First-principles data

Q: What does r2SCAN meta-GGA give for CrNi14Pt [P4/mmm]?
A: The EFG tensor eigenvalue V$_{zz}$ for Pt is 1.43 ×10²¹ V/m² and the η of the EFG at Pt is 0.00.

Q: What does r²SCAN with HSE06's shift give for melt-quenched amorphous germanium-tellurium (12 at.% Ge and 88 at.% Te) (remark: a learned potential made the glass; this method failed a lab check: Tauc gap, between like materials)?
A: The theoretical Tauc optical gap is 0.583 eV.

Task: estimate the r2SCAN meta-GGA result for Sr$_5$Ba [C2/m, No. 12].
Answer: (ρλ)_max (worst transport axis) 631 ×10⁻¹⁶ Ω m² and spin polarization of the current 78 %

Task: estimate the r²SCAN + SOC result for manganese(II) molybdate [Cmcm, No. 63].
Answer: MAE/V 0.0006 MJ/m³ and magneto-crystalline anisotropy energy E$_{MCA}$ 0.0003 meV per magnetic atom